Au1 La2 Rh2 (P4/mbm, no. 127) by PBEsol (remark: without LO-TO splitting) -> highest optical phonon frequency at Γ 159 cm^-1
Nb6 Sn6 Sr1 (P6/mmm, no. 191) by rSCAN -> DOS within ~0.4 eV of E_F 0.521 states/eV per atom